DFT results

Calculations on the etch step (*O)Si(OH)3 + HCOOH(g) → *OH + Si(OCHO)(OH)3(g) (HCOOH breaking the last Si-O back bond; once the site has reacted with 2 H2O) on amorphous SiO2 with a surface OH concentration of 4.1 × 10¹⁴ cm⁻² (reaction site: Si, initial bonds to O: 1.61, 1.61, 1.63 and 1.65 Å, bond broken: 1.63 Å, cell area: 1.45 nm²) with transition-state theory on HSE06-D3(BJ)//r2SCAN+rVV10 with a ωB97M-V cluster correction (remark: r2SCAN+rVV10 missed its lab check on barriers; a higher saddle may lie on the way; one patch of a glass that a learned potential made; one site of one small amorphous model; the products lie above the transition state; the surface is metastable, as it has a lower form) yield a base-10 logarithm of the reaction rate in s⁻¹ per unoccupied site, starting from the gaseous reactant at 1 Torr and 250 °C of -9.4, a base-10 logarithm of the reaction rate in s⁻¹ per unoccupied site, starting from the gaseous reactant at 1 Torr and 600 °C of -5.7, a log10 of the rate constant in s⁻¹ for passage from the adsorbed state through the TS at 25 °C of -18.5, a log10 of the rate constant in s⁻¹ for passage from the adsorbed state through the TS at 250 °C of -5.6 and a log10 of the rate constant in s⁻¹ for passage from the adsorbed state through the TS at 600 °C of 1.3. With transition-state theory on ωB97M-V//r2SCAN+rVV10 with a CCSD(T) cluster correction, we obtain for the etch step (*O)(*Si)(*SiH)SiF + HF(g) → (*O)(*Si)SiF2 + *SiH2 (HF breaking the Si-Si dimer bond; O inserted in one of its back bonds) on mono-H-terminated Si(100)-(2×1) (one H bonded to each dimer atom) (A = 1.18 nm² per surface cell) (remark: r2SCAN+rVV10 missed its lab check on barriers) a log10 of the rate per vacant site in s⁻¹ for barrier crossing from the gas phase, 1 Torr and 25 °C of -20.8, a log10 of the rate per vacant site in s⁻¹ for barrier crossing from the gas phase, 1 Torr and 250 °C of -10.5, a log10 of the rate per vacant site in s⁻¹ for barrier crossing from the gas phase, 1 Torr and 600 °C of -4.9, a lg(k/s⁻¹) at 25 °C, reactant already adsorbed of -16.5, a lg(k/s⁻¹) at 250 °C, reactant already adsorbed of -4.2 and a lg(k/s⁻¹) at 600 °C, reactant already adsorbed of 2.4. Calculations on the etch step (*Ge)2(*GeH)SiF + HF(g) → (*Ge)(*GeH)SiF2 + *GeH (HF breaking the Si-Ge back bond) on (2×1)-reconstructed Si0.5Ge0.5(100) surface with each dimer atom terminated by one hydrogen atom (at the silicon atom that originally has one 1.61 Å Si-F bond and 2.38, 2.39 and 2.45 Å Si-Ge bonds, losing the 2.39 Å bond, 1.22 nm² per cell) with transition-state theory on HSE06-D3(BJ)//r2SCAN+rVV10 (remark: r2SCAN+rVV10 missed its lab check on barriers; one random arrangement of the alloy) yield a base-10 logarithm of the reaction rate in s⁻¹ per unoccupied site, starting from the gaseous reactant at 1 Torr and 25 °C of -18.1, a base-10 logarithm of the reaction rate in s⁻¹ per unoccupied site, starting from the gaseous reactant at 1 Torr and 250 °C of -9.0, a base-10 logarithm of the reaction rate in s⁻¹ per unoccupied site, starting from the gaseous reactant at 1 Torr and 600 °C of -4.1, a log10 of the rate constant in s⁻¹ for passage from the adsorbed state through the TS at 25 °C of -13.6, a log10 of the rate constant in s⁻¹ for passage from the adsorbed state through the TS at 250 °C of -2.6 and a log10 of the rate constant in s⁻¹ for passage from the adsorbed state through the TS at 600 °C of 3.3. Calculations on the reaction Ge2H6(g) + H* → GeH3* + GeH4(g) (exchange with a surface group; the molecule's Ge atom gives one of its own H atoms to the leaving group, and takes the surface's) at a surface Ge atom on Ge(110)-H surface (lateral cell area of 1.36 nm²) with transition-state theory on HSE06-D3(BJ)//r2SCAN+rVV10 (remark: not checked against measurements) yield a log₁₀ of the rate of crossing the barrier from the gas, per free site, in s⁻¹, at p = 1 Torr and T = 300 °C of -7.6, a log₁₀ of the rate of crossing the barrier from the gas, per free site, in s⁻¹, at p = 1 Torr and T = 400 °C of -6.0, a log₁₀ of the rate of crossing the barrier from the gas, per free site, in s⁻¹, at p = 1 Torr and T = 500 °C of -4.8, a common logarithm of the rate constant in s⁻¹ for the adsorbed reactant to cross the barrier at 300 °C of -0.1, a common logarithm of the rate constant in s⁻¹ for the adsorbed reactant to cross the barrier at 400 °C of 1.9 and a common logarithm of the rate constant in s⁻¹ for the adsorbed reactant to cross the barrier at 500 °C of 3.3. With transition-state theory on rev-vdW-DF2//r2SCAN+rVV10, we obtain for the reaction SiH2Cl2(g) → SiHCl2* + H* (dissociative adsorption) at the two atoms of one dimer (bare Ge and bare Ge) on clean Ge0.875Sn0.125(001)-2×1, strained to the lattice of Ge (−1.9%) (2.56 nm² cell) (remark: r2SCAN+rVV10 missed its lab check on barriers; one random arrangement of the alloy) a log₁₀ of the rate of crossing the barrier from the gas, per free site, in s⁻¹, at p = 1 Torr and T = 300 °C of -1.4, a log₁₀ of the rate of crossing the barrier from the gas, per free site, in s⁻¹, at p = 1 Torr and T = 400 °C of -1.0, a log₁₀ of the rate of crossing the barrier from the gas, per free site, in s⁻¹, at p = 1 Torr and T = 500 °C of -0.7, a common logarithm of the rate constant in s⁻¹ for the adsorbed reactant to cross the barrier at 300 °C of 6.9, a common logarithm of the rate constant in s⁻¹ for the adsorbed reactant to cross the barrier at 400 °C of 7.6 and a common logarithm of the rate constant in s⁻¹ for the adsorbed reactant to cross the barrier at 500 °C of 8.2. Calculations on the reaction SiCl3CH3(g) → SiCl2CH3* + Cl* (dissociative adsorption) at two neighbouring atoms of a step's edge (bare C and bare C) on 4H-polytype SiC, (0001) surface with bilayer steps, remaining dangling bonds terminated by H (lateral cell area of 2.62 nm²) with transition-state theory on rev-vdW-DF2//r2SCAN+rVV10 (remark: r2SCAN+rVV10 missed its lab check on barriers; a spin crossing wasn't calculated; the saddle may be that of another motion) yield a log₁₀ of the rate of crossing the barrier from the gas, per free site, in s⁻¹, at p = 1 Torr and T = 1100 °C of -2.5, a log₁₀ of the rate of crossing the barrier from the gas, per free site, in s⁻¹, at p = 1 Torr and T = 1350 °C of -2.0 and a log₁₀ of the rate of crossing the barrier from the gas, per free site, in s⁻¹, at p = 1 Torr and T = 1600 °C of -1.6.